Computed values

Ti3SiB [Cmcm, no. 63] by SevenNet-l3i5 (machine-learned potential) → polycrystalline shear modulus in the Voigt-Reuss-Hill approximation 58.72 GPa, VRH-averaged elastic modulus E 153.8 GPa, ν_H 0.309, longitudinal acoustic velocity (polycrystalline average) 7.072 km/s, isotropic aggregate V_S 3.716 km/s, θ_D from the mean sound velocity 510.3 K
BaRhO6Cl [P312, no. 149] by DFT (PBEsol) → polycrystalline shear modulus in the Voigt-Reuss-Hill approximation 43.83 GPa, VRH-averaged elastic modulus E 114.5 GPa, C11 202.0 GPa, C12 92.80 GPa, C13 45.40 GPa, C33 141.8 GPa
W6Ru7 [R-3m] by PET-OMat-S (machine-learned potential) → polycrystalline shear modulus in the Voigt-Reuss-Hill approximation 58.89 GPa, VRH-averaged elastic modulus E 165.2 GPa, C11 395.4 GPa, C12 242.1 GPa, C13 201.5 GPa, C33 461.5 GPa
beta-InSe [P63/mmc, no. 194], input structure in space group P63/mmc by vdW-DF3-opt2 → polycrystalline shear modulus in the Voigt-Reuss-Hill approximation 13.79 GPa, VRH-averaged elastic modulus E 35.17 GPa, C11 61.84 GPa, C12 20.37 GPa, C13 11.68 GPa
WPd8 [I4/mmm, no. 139] by GFN1-xTB (tight binding) → polycrystalline shear modulus in the Voigt-Reuss-Hill approximation 46.42 GPa, VRH-averaged elastic modulus E 126.7 GPa, C11 216.2 GPa, C12 114.2 GPa, C13 135.5 GPa, C33 198.2 GPa
UAg2Si2 [I4/mmm, no. 139] by PET-OMat-S (machine-learned potential) → polycrystalline shear modulus in the Voigt-Reuss-Hill approximation 49.68 GPa, VRH-averaged elastic modulus E 128.4 GPa, C11 149.2 GPa, C12 68.48 GPa, C13 82.22 GPa, C33 165.2 GPa
SeO2 [P1, no. 1] by BEEF-vdW → polycrystalline shear modulus in the Voigt-Reuss-Hill approximation 5.63 GPa, VRH-averaged elastic modulus E 14.91 GPa, ν_H 0.323
Hg2Cd3S4Se [I-4m2, no. 119] by MACE-MPA-0 (machine-learned potential) → polycrystalline shear modulus in the Voigt-Reuss-Hill approximation 14.44 GPa, VRH-averaged elastic modulus E 39.32 GPa, C11 73.30 GPa, C12 26.59 GPa, C13 42.32 GPa, C33 57.06 GPa